clean m-HfO₂(1̄11) surface with an adsorbed Ti_5 cluster, most stable of the structures adsorbed flat | r²SCAN+rVV10 (remark: the flat form isn't level) | minimum Ti-Ti interatomic distance in the cluster: 2.53 Å | distance to the nearest surface O atom: 1.95 Å | cluster charge by Bader (QTAIM) partitioning: 2.22 e | μ_spin(cluster), Hirshfeld: 5.2 μ_B | energy to detach the cluster from the support with its shape held frozen (positive if bound): 10.82 eV